{"formula": "InZn", "sg": "#194", "xc": "r2SCAN meta-GGA", "Fermi-level DOS projected onto Zn 3d orbitals (per eV per Zn atom)": 0.009, "Fermi-level DOS projected onto In 5s orbitals (per eV per In atom)": 0.092, "Fermi-level DOS projected onto In 5p orbitals (per eV per In atom)": 0.38}